- Cs2AsBr5 (space group I4mm), neutral Br vacancy (V_Br) (site 1 of 2), 32-site supercell: GW (G0W0 from r²SCAN) calculated largest gap near EF 3.293 eV, calculated energy separation between the highest filled and lowest empty states 3.293 eV
- AlSe (space group P63mc), Br substituting for Se (site 4 of 4), 1 in 24: HSE06+D3(BJ) calculated largest gap near EF 1.338 eV, calculated energy separation between the highest filled and lowest empty states 0.000 eV, total spin magnetic moment of the cell 1 Bohr magnetons, largest single-site spin moment (m_max) 0.023 Bohr magnetons
- Cd2SnO4 (space group C2/m): DD-PBE0 calculated largest gap near EF 2.278 eV, calculated energy separation between the highest filled and lowest empty states 2.278 eV
- Y2LuAlO6 (space group R-3), neutral Y vacancy (V_Y), 30-site supercell: hybrid DFT (HSE06) calculated largest gap near EF 4.274 eV, calculated energy separation between the highest filled and lowest empty states 0.000 eV, total spin magnetic moment of the cell 3 Bohr magnetons, largest single-site spin moment (m_max) 0.637 Bohr magnetons